r2SCAN meta-GGA gives MgIrSn2 in Cmcm (+1.5% uniaxial strain along [001]) a maximum distance from Ir to its first-shell neighbors of 2.919 Å and an average Poisson strain of -0.463 %. r2SCAN meta-GGA predicts that Ca₂IrGaO₆ in C2/m, monoclinic (biaxial ε_∥ = -0.75%, (010) plane) has a maximum distance from Ir to its first-shell neighbors of 1.973 Å and an ε_⊥ (normal to the (010) plane) of 0.706 %. r2SCAN meta-GGA gives IrCo₆Ni₅ in Cmmm, orthorhombic (+1.5% uniaxial deformation along [001]) a maximum distance from Ir to its first-shell neighbors of 2.587 Å and an average Poisson strain of -0.476 %. r2SCAN meta-GGA gives Ir₇Al₃ in C2/m, monoclinic (biaxial ε_∥ = -2%, (010) plane) a maximum distance from Ir to its first-shell neighbors of 3.038 Å and an ε_⊥ (normal to the (010) plane) of 1.837 %. GGA-PBEsol gives IrNi₅ in C2/m, monoclinic (-1.6% uniaxial deformation along [001]) a maximum distance from Ir to its first-shell neighbors of 2.513 Å and an average Poisson strain of 0.473 %. r2SCAN meta-GGA predicts that LaYIr₂Zn in Pmmn, orthorhombic (pressure: 1.5 GPa) has a maximum distance from Ir to its first-shell neighbors of 3.082 Å and a (V − V_0)/V_0 of -1.244 %. GGA-PBEsol predicts that Ti₆Co₅Ir in Immm, orthorhombic has a maximum distance from Ir to its first-shell neighbors of 2.967 Å. r2SCAN meta-GGA gives Sc₆CrIr₅ in Immm, orthorhombic a maximum distance from Ir to its first-shell neighbors of 2.820 Å. HSE06 hybrid DFT predicts that IrN2 in P21/c (-1.5% biaxial strain in the (100) plane) has a maximum distance from Ir to its first-shell neighbors of 2.079 Å and an ε_⊥ (normal to the (100) plane) of 0.575 %.